Simulation summary

* MgNi2Sb (Fm-3m): r2SCAN highest phonon energy 36 meV
* CaPdF6 (R-3): r2SCAN isochoric specific heat at 298 K 0.628 J/(g K)
* AgAuAl2O4 (P-6m2): r2SCAN percent change of axes for 1 percent of volume (a) 0.39, percent change of axes for 1 percent of volume (c) 0.23
* Mg6Se5S (C2/m), holes: HSE06 + spin-orbit coupling highest power factor over relaxation time (with a coefficient of at least 100 microvolt per K, 300 K) 12 ×10¹⁰ W/(m K² s)